First-principles data

## Pb2Bi2Te5 in P-3m1
r2SCAN+rVV10 results
volume: 35 Å³/atom